Calculated properties

Formula & System & Theory & Remark & Result \\
\hline
shorted metal-ferroelectric-metal structure of Pca2_1 HfO₂(001) with Ti-terminated TiN(111) as top and bottom electrodes & 8 cation planes thick, rock-salt TiN strained to fit the film, abrupt single-domain model, polarization counted from cubic fluorite, with 1 O removed for each outermost cation at its top interface, polarized away from the top interface & LDA on r2SCAN+rVV10 geometries & the same calculation in HSE06 missed its lab check & electron Schottky barrier height with polarization pointing away from the interface 1.05 eV; electron Schottky barrier height with polarization pointing toward the interface 1.07 eV; hole Schottky barrier height with polarization pointing away from the interface 3.25 eV; Schottky barrier for holes Φ_Bp (P toward the contact) 3.23 eV \\
a shorted capacitor of wurtzite Zn0.67Mg0.33O (0001) between Zr-ended ZrN(111) electrodes & 8 cation planes thick, ordered alloy with zigzag chains of the rarer cation, rock-salt ZrN strained to fit the film, single domain & RPBE on r2SCAN+rVV10 geometries & the same calculation in HSE06 missed its lab check; an interface reacted; carriers spilled into the film in r2SCAN+rVV10, so barriers and fields reflect a pinned band edge, not the interface & electron Schottky barrier height with polarization pointing away from the interface -0.20 eV; electron Schottky barrier height with polarization pointing toward the interface -0.87 eV; hole Schottky barrier height with polarization pointing away from the interface 2.03 eV; Schottky barrier for holes Φ_Bp (P toward the contact) 2.69 eV \\
a shorted capacitor of polar (Pca21) HfO2 (001) between Mo(110) electrodes & 8 cation planes thick, bcc Mo strained to fit the film, abrupt single-domain model, polarization counted from cubic fluorite, with 1/2 H added for each outermost cation at its top interface, polarized toward the top interface & r2SCAN+rVV10 & the same calculation in HSE06 missed its lab check & electron Schottky barrier height with polarization pointing away from the interface 1.93 eV; electron Schottky barrier height with polarization pointing toward the interface 2.25 eV; hole Schottky barrier height with polarization pointing away from the interface 3.04 eV; Schottky barrier for holes Φ_Bp (P toward the contact) 2.72 eV \\
polar Pca2_1 ZrO₂(001) slab between the (110) faces of two molybdenum electrodes shorted together & 8 cation planes thick, bcc Mo strained to fit the film, abrupt single-domain model, polarization counted from cubic fluorite, with 1/2 F added for each outermost cation at its top interface, polarized toward the top interface & RPBE on r2SCAN+rVV10 geometries & the same calculation in HSE06 missed its lab check & electron Schottky barrier height with polarization pointing away from the interface 1.23 eV; electron Schottky barrier height with polarization pointing toward the interface 1.37 eV; hole Schottky barrier height with polarization pointing away from the interface 2.71 eV; Schottky barrier for holes Φ_Bp (P toward the contact) 2.57 eV \\
ZrO₂(100) thin-film capacitor (tetragonal P42/nmc phase, Ru(0001) electrodes, short-circuited) & 8 cation planes thick, clamped to the polar phase's lattice, pseudocubic indices, fourfold axis in the plane along the polar phase's long axis, hcp Ru strained to fit the film, abrupt single-domain model & r2SCAN+rVV10 & the same calculation in HSE06 missed its lab check; the electrode is strained by up to 5.5%; the film's middle turned polar & conduction band offset from the electrode Fermi level, mean of both interfaces 1.53 eV; average p-type Schottky barrier height of the two interfaces 2.88 eV \\